Calculated properties

crystal, case, theory, remark, "ΔE_seg from layer 6 to the surface layer, negative when the atom prefers the surface layer [eV]", "ΔE_seg from layer 6 to layer 2, negative when the atom prefers layer 2 [eV]", total-energy difference E_3rd layer − E_6th layer [eV], "E_seg, 6th → 4th layer (negative if favorable) [eV]"
clean InN(10-10), "neutral S atom on N's site, 1.61 nm² cell", RPBE//r2SCAN+rVV10, r2SCAN+rVV10 missed its lab check; may include the trapping of the dopant's carrier, -1.52, 0.11, -0.49, 0.02
bare AlSb(110) surface, "neutral Sn atom on Al's site, lateral cell area of 1.61 nm²", RPBE//r2SCAN+rVV10, r2SCAN+rVV10 missed its lab check, -0.82, -0.30, -0.27, -0.17
clean GaSb(110), "neutral Zn atom on Ga's site, 1.58 nm² cell", r2SCAN+rVV10, this method missed its lab check, 0.01, 0.03, 0.00, -0.01